Calculated properties

- Q³ α-cristobalite SiO2(101) surface (4.9 SiOH nm⁻²), band of the C-C stretch of CH bonded to two C and Hf (the higher in wavenumber of 2 such; 2 modes per cell) at the reacting site before the step O-Hf(C5H5)(OH)2* + H2O → O-Hf(OH)3* + CpH (earlier: HfCp(NMe2)3 binds at O-H and loses NMe2 as HNMe2, then H2O replaces the grafted group's NMe2 with OH, releasing HNMe2 (twice)), supercell cross-section 1.6 nm²: r2SCAN+rVV10 (remark: such values missed their lab check in r2SCAN+rVV10) harmonic wavenumber (intensity-weighted mean) 1387 cm-1, harmonic wavenumber with D in place of H 1357 cm-1